Crystal, Case, Theory, Remark, Result
an O vacancy with added H near the interface of SiO2 on the polar faces of GaN, "2.5 Å into the amorphous SiO2 from interface 1, the Ga face, (0001), of GaN against SiO2", hybrid DFT (HSE06), one site in one model; the defect moves or rebonds away from this site; the passivant doesn't stay bonded at the defect; not checked against measurements, passivation reaction energy (negative if exothermic) exchanging atoms with H2 molecules (Fermi level at mid-gap of GaN) -0.85 eV
"missing O atom with H added, near the boundary of amorphous SiO₂ on amorphous InGaZnO₄ (model 2)", 3.2 Å into the a-InGaZnO₄ from interface 1, DFT (r2SCAN), one site in one model; the defect moves or rebonds away from this site; an unsure charge correction; a lower structure may be missing; the passivant doesn't stay bonded at the defect; includes a wider rearrangement of the stack; not checked against measurements, passivation reaction energy (negative if exothermic) exchanging atoms with H2 molecules (Fermi level at mid-gap of amorphous InGaZnO4) -1.27 eV
substitutional N on an O site with added H near the amorphous Al₂O₃/amorphous InGa₃Zn₂O₈ interface, 0.2 Å into the a-InGa₃Zn₂O₈ from interface 1, DFT (r2SCAN), one site in one model; a nearby site is lower; a lower state of another sort isn't counted; includes a wider rearrangement of the stack; the passivant doesn't stay bonded at the defect; an unsure charge correction; not checked against measurements, passivation reaction energy (negative if exothermic) exchanging atoms with H2 molecules (Fermi level at mid-gap of amorphous InGa3Zn2O8) -1.51 eV
N on Si's site with added H near the interface of nitrided SiO2 on 4H-SiC(11-20), 2.3 Å into the 4H-SiC from interface 1, HISS, one site in one model; includes a wider rearrangement of the stack; the passivant doesn't stay bonded at the defect; not checked against measurements, passivation reaction energy (negative if exothermic) exchanging atoms with H2 molecules (Fermi level at mid-gap of 4H-SiC) -0.91 eV
substitutional W on an Ga site with added H near the amorphous HfO₂/amorphous InGaZnO₄ interface, 1.4 Å into the a-InGaZnO₄ from interface 1, DFT (r2SCAN), one site in one model; includes a wider rearrangement of the stack; an unsure charge correction; not checked against measurements, passivation reaction energy (negative if exothermic) exchanging atoms with H2 molecules (Fermi level at mid-gap of amorphous InGaZnO4) -1.72 eV
an O dangling bond (backed by one Si) with added H near the interface of amorphous SiO2 on monolayer MoS2, 0.5 Å into the amorphous SiO2 from interface 1, HISS, one site in one model; includes a wider rearrangement of the stack; a lower structure may be missing; the same calculation in HSE06 missed its lab check, passivation reaction energy (negative if exothermic) exchanging atoms with H2 molecules (Fermi level at mid-gap of monolayer MoS2) -2.74 eV
O vacancy with added H near the interface of amorphous Al₂O₃ on SnO(001), "2.7 Å deep in SnO, measured from interface 1", HISS, one site in one model; includes a wider rearrangement of the stack; the passivant doesn't stay bonded at the defect; an unsure charge correction; its depth differs with its charge; not checked against measurements, passivation reaction energy (negative if exothermic) exchanging atoms with H2 molecules (Fermi level at mid-gap of SnO) -0.72 eV
Si on As's site with added H near the interface of Al2O3 on As-terminated In0.5Ga0.5As(001), "3.8 Å inside the In₀.₅Ga₀.₅As from interface 1, where its top As-terminated (001) surface meets Al₂O₃", HISS, one site in one model; not checked against measurements, passivation reaction energy (negative if exothermic) exchanging atoms with H2 molecules (Fermi level at mid-gap of In0.5Ga0.5As) -0.15 eV
(Si2O)≡Si• + H near the interface of Al₂O₃/SiO₂ on Si(001), 0.6 Å into the silicon from its upper (001) interface with SiO₂ (interface 1), HISS, one site in one model; a lower structure may be missing; the same calculation in HSE06 missed its lab check, passivation reaction energy (negative if exothermic) exchanging atoms with H2 molecules (Fermi level at mid-gap of Si) -1.44 eV
"dangling bond on oxygen bridging two aluminum atoms, with hydrogen introduced, near the interface of an amorphous Al₂O₃ film on a single layer of WSe₂", 1.5 Å into the a-Al₂O₃ from interface 1, HISS, one site in one model; a lower structure may be missing; not checked against measurements, passivation reaction energy (negative if exothermic) exchanging atoms with H2 molecules (Fermi level at mid-gap of monolayer WSe2) -1.93 eV
Si dangling bond (backed by three O) with added H near the interface of SiO2 on Si(001) under 1.5% biaxial tension, 3.6 Å into the a-SiO₂ from interface 2, DFT (r2SCAN), one site in one model; a lower structure may be missing; the same calculation in HSE06 missed its lab check, passivation reaction energy (negative if exothermic) exchanging atoms with H2 molecules (Fermi level at mid-gap of Si) -1.89 eV
ordinary Ge–Ge bond with additional H in the vicinity of the interface of GeO₂ with (001) germanium (model 2), "0.0 Å deep in Ge, measured from interface 1", HISS, one site in one model; the passivant doesn't stay bonded at the defect; not checked against measurements, passivation reaction energy (negative if exothermic) exchanging atoms with H2 molecules (Fermi level at mid-gap of Ge) -0.02 eV
P_Si–H complex near the Si(001)/Si₄O₅N₂ interface, "1.0 Å deep in Si, measured from interface 1", hybrid DFT (HSE06), one site in one model; not checked against measurements, passivation reaction energy (negative if exothermic) exchanging atoms with H2 molecules (Fermi level at mid-gap of Si) -0.14 eV
B_Si–H complex near the Si(001)/Si₃N₄ interface, "3.8 Å deep in Si, measured from interface 1", DFT (r2SCAN), one site in one model; not checked against measurements, passivation reaction energy (negative if exothermic) exchanging atoms with H2 molecules (Fermi level at mid-gap of Si) 0.04 eV
an N dangling bond (backed by two Si and one Al) with added H near the interface of Si3N4 on the polar faces of Al0.25Ga0.75N, "1.1 Å into the amorphous Si3N4 from interface 1, the metal face, (0001), of Al0.25Ga0.75N against Si3N4", hybrid DFT (HSE06), one site in one model; a lower structure may be missing; not checked against measurements, passivation reaction energy (negative if exothermic) exchanging atoms with H2 molecules (Fermi level at mid-gap of Al0.25Ga0.75N) -1.48 eV
V_O with 2 added H near the a-Al₂O₃/a-SiO₂ interface, 5.2 Å into the a-Al₂O₃ from interface 1, DFT (r2SCAN), one site in one model; a nearby site is lower; a lower state of another sort isn't counted; includes a wider rearrangement of the stack; a lower structure may be missing; not checked against measurements, passivation reaction energy (negative if exothermic) exchanging atoms with H2 molecules (Fermi level at mid-gap of amorphous Al2O3) -1.23 eV
near-interface V_O–H defect in the o-Hf₀.₅Zr₀.₅O₂(100)/a-SiO₂ stack, "5.9 Å deep in the o-phase Hf₀.₅Zr₀.₅O₂, relative to interface 1", hybrid DFT (HSE06), one site in one model; not checked against measurements, passivation reaction energy (negative if exothermic) exchanging atoms with H2 molecules (Fermi level at mid-gap of orthorhombic Hf0.5Zr0.5O2) -0.54 eV
V_O with 2 added H near the a-HfO₂/a-SiO₂ interface, 2.7 Å into the a-HfO₂ from interface 1, DFT (r2SCAN), one site in one model; includes a wider rearrangement of the stack; a lower structure may be missing; not checked against measurements, passivation reaction energy (negative if exothermic) exchanging atoms with H2 molecules (Fermi level at mid-gap of amorphous HfO2) -0.30 eV
C on O's site with added H near the interface of amorphous HfO2 on amorphous In3GaZn2O8, 0.5 Å into the amorphous In3GaZn2O8 from interface 1, HISS, one site in one model; the defect moves or rebonds away from this site; the passivant doesn't stay bonded at the defect; not checked against measurements, passivation reaction energy (negative if exothermic) exchanging atoms with H2 molecules (Fermi level at mid-gap of amorphous In3GaZn2O8) -1.43 eV
substitutional Al on an Ga site with added H near the amorphous Al₂O₃/amorphous InGaZnO₄ interface, 2.6 Å into the a-InGaZnO₄ from interface 2, hybrid DFT (HSE06), one site in one model; not checked against measurements, passivation reaction energy (negative if exothermic) exchanging atoms with H2 molecules (Fermi level at mid-gap of amorphous InGaZnO4) -2.17 eV
Si_3≡Si• + H near the HfSiO₄/Si(001) interface, 0.7 Å into the silicon from its upper (001) interface with HfSiO₄ (interface 1), HISS, one site in one model; a lower structure may be missing; the same calculation in HSE06 missed its lab check, passivation reaction energy (negative if exothermic) exchanging atoms with H2 molecules (Fermi level at mid-gap of Si) -1.22 eV
Ga vacancy with 2 extra H atoms near the Al₂SiO₅/GaN(0001) interface, "3.5 Å deep in GaN, interface 1, Ga-face (0001) GaN/Al₂SiO₅", HISS, one site in one model; the defect moves or rebonds away from this site; includes a wider rearrangement of the stack; not checked against measurements, passivation reaction energy (negative if exothermic) exchanging atoms with H2 molecules (Fermi level at mid-gap of GaN) -4.58 eV
Ca on Ga's site with added H near the interface of Al2O3 on GaN(0001), "3.3 Å deep in GaN, interface 1, Ga-face (0001) GaN/Al₂O₃", hybrid DFT (HSE06), one site in one model; its depth differs with its charge; not checked against measurements, passivation reaction energy (negative if exothermic) exchanging atoms with H2 molecules (Fermi level at mid-gap of GaN) -0.86 eV
P_Si–H complex near the Si(001)/Si₂N₂O interface, "3.5 Å deep in Si, measured from interface 1", DFT (r2SCAN), one site in one model; includes a wider rearrangement of the stack; an unsure charge correction; not checked against measurements, passivation reaction energy (negative if exothermic) exchanging atoms with H2 molecules (Fermi level at mid-gap of Si) -0.66 eV